{"formula": "amorphous SiO2 with 4.1 OH per nm²", "case": "reaction OH* + Si(OH)(OtBu)3 → C12H27O4Si* + H2O (Si(OH)(OtBu)3 = tris(tert-butoxy)(hydroxy)silane), 1.45 nm² cell, gas at 10 Pa", "xc": "transition-state theory on ωB97M-V//r2SCAN+rVV10", "remark": "not checked against measurements; one patch of a glass that a learned potential made; the slab has a lower form; with estimated vibrations", "−k_B d ln k_des/d(1/T) of the gaseous product at 250 °C [eV]": 0.64, "log10 k_des (k_des in s⁻¹) for the gaseous product at 250 °C": 5.9}
{"formula": "OH-terminated amorphous HfO2 (6.7 OH nm⁻²)", "case": "reaction OH* + AcOH → OAc* + H2O (AcOH = acetic acid), 1.19 nm² cell, gas at 10 Pa", "xc": "transition-state theory on r2SCAN+rVV10", "remark": "not checked against measurements; one patch of a glass that a learned potential made; with estimated vibrations", "−k_B d ln k_des/d(1/T) of the gaseous product at 250 °C [eV]": 0.44, "log10 of the prefactor of desorption of the gaseous product in s⁻¹ at 250 °C": 15.9, "log10 k_des (k_des in s⁻¹) for the gaseous product at 250 °C": 11.7}
{"formula": "amorphous Al2O3 with 7.2 OH per nm², carrying the product of O-H* + Ru(tmm)(CO)3 → O-Ru(CO)3(tmm·H)*", "case": "reaction Ru(CO)3(tmm·H)* + H2 → Ru(CO)2(tmm·H)(H2)* + CO, 1.11 nm² cell, gas at 10 Pa", "xc": "transition-state theory on ωB97M-V//r2SCAN+rVV10", "remark": "not checked against measurements; one patch of a glass that a learned potential made; the precursor's own reaction is doubtful; the slab has a lower form; with estimated vibrations", "−k_B d ln k_des/d(1/T) of the gaseous product at 250 °C [eV]": 0.24, "log10 k_des (k_des in s⁻¹) for the gaseous product at 250 °C": 11.1}
{"formula": "OH-terminated amorphous Ta2O5 (4.7 OH nm⁻²)", "case": "reaction OH* + BuPO3H2 → O2P(OH)Bu* + H2O (BuPO3H2 = butylphosphonic acid), 1.27 nm² cell, gas at 10 Pa", "xc": "transition-state theory on rev-vdW-DF2//r2SCAN+rVV10", "remark": "not checked against measurements; one patch of a glass that a learned potential made; the slab has a lower form; with estimated vibrations", "−k_B d ln k_des/d(1/T) of the gaseous product at 250 °C [eV]": 1.10, "log10 k_des (k_des in s⁻¹) for the gaseous product at 250 °C": 5.6}
{"formula": "a-Si3N4 with an areal density of 4.3 per nm² for NH2 and 4.3 per nm² for NH", "case": "reaction N-H* + Ru(EtCp)(dmpd) → N-Ru(EtCp)* + Hdmpd (Ru(EtCp)(dmpd) = (2,4-dimethylpentadienyl)(ethylcyclopentadienyl)ruthenium), 1.16 nm² cell, gas at 10 Pa", "xc": "transition-state theory on r2SCAN+rVV10", "remark": "not checked against measurements; its edge-sharing tetrahedra may be unusually reactive; one patch of a glass that a learned potential made; the slab has a lower form", "−k_B d ln k_des/d(1/T) of the gaseous product at 250 °C [eV]": 1.82, "log10 of the prefactor of desorption of the gaseous product in s⁻¹ at 250 °C": 20.1, "log10 k_des (k_des in s⁻¹) for the gaseous product at 250 °C": 2.6}
{"formula": "OH-terminated amorphous TiO2 (4.1 OH nm⁻²)", "case": "reaction O-H* + Hf(NMe2)4 → O-Hf(NMe2)3* + HNMe2 (Hf(NMe2)4 = tetrakis(dimethylamido)hafnium) at a full inhibitor layer of pyridine (bound by pyridine + H* → C5H6N*; 1.4 per nm²), less one molecule per cell,, 1.46 nm² cell, gas at 10 Pa", "xc": "transition-state theory on r2SCAN+rVV10", "remark": "not checked against measurements; one patch of a glass that a learned potential made; with estimated vibrations", "−k_B d ln k_des/d(1/T) of the gaseous product at 250 °C [eV]": 1.33, "log10 of the prefactor of desorption of the gaseous product in s⁻¹ at 250 °C": 18.0, "log10 k_des (k_des in s⁻¹) for the gaseous product at 250 °C": 5.2}